r2SCAN gives LaAuAl4Ge2 in R-3m (remark: metallic, and in good metals electrons carry most of the heat) a K/μ of 1.70, a longitudinal wave velocity of 5.18 km s⁻¹, a shear sound velocity of 2.98 km s⁻¹, an average sound velocity of 3.31 km s⁻¹, a Debye temperature θD of 358 K and a κ_min of 0.82 W/(m·K).
r²SCAN+rVV10 gives SeI2 (selenium(II) iodide) in Fd-3m an electric field gradient Vzz at Se of 0.00 ×10²¹ V/m², an electric field gradient Vzz at I of 136 ×10²¹ V/m², a (Vxx − Vyy)/Vzz at the I site of 0.00, an I quadrupolar coupling magnitude of 2260 MHz and a highest pure quadrupole resonance frequency of iodine of 678 MHz.
r²SCAN+rVV10 predicts that K3AgCu2Br8 in P-3m1 has an enthalpy of formation of -1.03 eV atom⁻¹.
r2SCAN predicts that BaZn2(BO3)2 in P-1 has an enthalpy of formation of -2.40 eV atom⁻¹.
r2SCAN gives ZrPd3Ge2 in Pmc2_1 an interband part of Im ε(ω) at a photon energy of 0.5 eV of 60, an interband part of Im ε(ω) at a photon energy of 0.75 eV of 39, an interband part of Im ε(ω) at a photon energy of 1 eV of 35, an interband part of Im ε(ω) at a photon energy of 1.25 eV of 28, an interband part of Im ε(ω) at a photon energy of 1.5 eV of 24 and an interband part of Im ε(ω) at a photon energy of 2 eV of 16.
r2SCAN gives Hf4Pd in I4/mmm a product of resistivity and electron mean free path along the least favourable axis of 15.8 ×10⁻¹⁶ Ω m².
r²SCAN+U predicts that CoRuO4 in P2_1/c has a shortest Co–O bond length of 1.90 Å and a shortest Ru–O bond length of 1.91 Å.
r²SCAN+rVV10 shifted to the HSE06 gap gives C9H19B10N in P-1 a refractive index in the long-wavelength limit of 1.79, an ion-clamped dielectric constant of 3.21, a 589 nm refractive index of 1.83, an optical anisotropy Δn in the long-wavelength limit of 0.159, a birefringence at 589 nm of 0.180 and a Vd of 33.